We ran PBE on HfBe4Zn (space group P-6m2) and found that its energy of formation is -0.13 eV/atom.

We ran r2SCAN on LiPdTl2 (space group Fm-3m) and found that its energy of formation is -0.26 eV/atom.

We ran r2SCAN on Hf2SnP (space group P63/mmc) and found that its energy of formation is -0.89 eV/atom.

We ran r2SCAN+D4 on (H3O)GeCl3 (space group R3, no. 146) and found that its energy of formation is -0.93 eV/atom.

When the calcium mercury bromide CaHgBr4 (space group C2/m, no. 12) is calculated with r2SCAN+rVV10, the energy of formation is -1.40 eV/atom.

We ran r2SCAN+rVV10 on the potassium lead lanthanum chloride KPbLaCl6 (space group P-6, no. 174) and found that its energy of formation is -2.30 eV/atom.

We ran r2SCAN on Y2CoGa8 (space group P4/mmm) and found that its energy of formation is -0.48 eV/atom.

We ran r2SCAN+rVV10 on PdSCl2 (space group P-1, no. 2) and found that its energy of formation is -0.53 eV/atom.

We ran r2SCAN on BaB3O5(OH) (space group P21, no. 4) and found that its energy of formation is -2.54 eV/atom.

When the cesium sodium zirconium fluoride CsNaZrF6 (space group F-43m, no. 216) is calculated with r2SCAN, the energy of formation is -3.64 eV/atom.

When the molybdenum oxide MoO3 (space group R3c, no. 161) is calculated with r2SCAN+rVV10, the energy of formation is -2.08 eV/atom. Measurements on MoO3 (Pnma) find a formation enthalpy of -180 kcal/mol.

When Sn2Sb2PoTe4 (space group P-3m1, no. 164) is calculated with optB86b-vdW, the energy of formation is -0.17 eV/atom.